Calculated properties

According to PBE0-D3(BJ)//ωB97X-D3(BJ), the gas-phase dissociative electron attachment e⁻ + SiF3(iPr-amd) → SiF3⁻ + iPr-amd (iPr-amd: N,N'-diisopropylacetamidinato) (remark: not checked against measurements) has a thermochemical threshold energy at 0 K of 2.35 eV.